| crystal | space group | system | method | result |
|---|---|---|---|---|
| DyBi2O4I | P4/mmm | - | r²SCAN | electron Frohlich coupling 1.22; electron polaron binding 51 meV; electron polaron mass 0.29 m_e; mean longitudinal polar phonon 41 meV |
| BaTaS3 | P63/mmc | - | r²SCAN | states at Fermi level with spin-orbit coupling 0.23 per eV per atom |
| Ca6GeO8 | Fm-3m | electrons | HSE06 + spin-orbit coupling | highest power factor over relaxation time (300 K) 2.7 ×10¹⁰ W/(m K² s); highest power factor over relaxation time (600 K) 7.5 ×10¹⁰ W/(m K² s); highest power factor over relaxation time (900 K) 14 ×10¹⁰ W/(m K² s) |
| monoclinic NdAl3(BO3)4 | C2/c | - | r²SCAN | highest phonon frequency 1487 cm-1; highest longitudinal phonon frequency at gamma 1487 cm-1; mean phonon frequency 580 cm-1; Debye temperature of the mean phonon frequency 1114 K; widest phonon gap 171 cm-1; zero point energy 108.0 meV/atom |